Simulation summary

With DFT-r2SCAN, we obtain for TcMoBa$_{2}$O$_{6}$ in No. 139 an incompressibility of 183 GPa.
With DFT-r2SCAN, we obtain for V$_{2}$TiN$_{3}$ in No. 164 an incompressibility of 273 GPa.